- CaBaF2 [R-3m, #166]: LDA single-crystal elastic constant C44 21.39 GPa, ν_VRH 0.342, polycrystalline longitudinal sound velocity 4.776 km/s, polycrystalline shear wave velocity 2.340 km/s, θD from elastic constants 271.1 K
- stannite copper zinc germanium sulfide [I-42m, #121], +3% shear deformation between [001] and [100]: PBEsol+D3(BJ) calculated E_gap 0.49 eV [experiment: unstrained Cu2ZnGeS4 (stannite, I-42m): band gap = 2.25 eV (300 K, direct)]
- Ni3Pt2Co [Pmmm, #47], at 4 gigapascals: GGA-PBEsol power reflection coefficient at 589 nm 70.55 %, refractive index at 589 nm 2.389, k (589 nm) 4.579, refractive index at 193 nm 1.384, k (193 nm) 1.666
- K2InGaSb2 [Cm]: PET-MAD-S 1.6 (machine-learned potential) average volume per atom 34.4 Å³/atom
- double perovskite AgCs2AsCl6: SevenNet-0 (machine-learned potential) average volume per atom 29.8 Å³/atom
- AlCd2CuTe4 [I-42m, #121]: LDA electron effective mass m* 0.07 m_0
- Ga2S2Te [I4_1md, #109], uniaxially strained by -0.5% along [100]: GGA-PBEsol (remark: doubtful) orientationally averaged effective hole mass (harmonic average) 0.486 m_0
- Ir4Cu [I4/m]: r²SCAN DOS within ~0.2 eV of EF 0.835 states/eV per atom